First-principles data

When Si dangling bond with two Si and one O back bonds near the interface of Si(001) with a HfO2/SiO2 stack (0.6 Å into the Si from interface 1, the upper (001) face of Si against SiO2, total charge 0, reaction: Si• + H2O → Si-OH + H) is calculated with HISS (remark: one path at one site in one model; the released atom ends up bonded, not free; an end point may not be fully relaxed; the path dips below its end; not checked against measurements), the energy of the final state relative to the neutral dangling bond alone and H2O in the gas is -0.06 eV.
We ran r2SCAN+rVV10 on a near-interface Si dangling bond with two C and one N back-bonds at nitrided SiO2 on 4H-SiC(11-20) (0.6 Å into the 4H-SiC from interface 1, total charge 0, reaction: Si• + H2O → Si-OH + H) (remark: one path at one site in one model; an end point may not be fully relaxed; the path dips below its end; not checked against measurements) and found that its energy of the final state relative to the neutral dangling bond alone and H2O in the gas is -0.22 eV.
We ran HSE on a Ge dangling bond backed by two Si and one Ge near the interface of SiO2 on relaxed Si0.5Ge0.5(001) (0.9 Å into the Si0.5Ge0.5 from interface 1, total charge 0, reaction: Ge• + H2O → Ge-OH + H) (remark: one path at one site in one model; the released atom ends up bonded, not free; the products have a lower arrangement; not checked against measurements) and found that its energy of the final state relative to the neutral dangling bond alone and H2O in the gas is 0.66 eV.
We ran HSE on a Ga dangling bond (backed by three N) near the interface of Si3N4 on the polar faces of Al0.25Ga0.75N (0.6 Å into the Al0.25Ga0.75N from interface 1, the metal face, (0001), of Al0.25Ga0.75N against Si3N4, total charge 0, reaction: Ga• + H2O → Ga-OH + H) (remark: one path at one site in one model; the bonds that change differ from those named; the products have a lower arrangement; not checked against measurements) and found that its energy of the final state relative to the neutral dangling bond alone and H2O in the gas is 0.08 eV.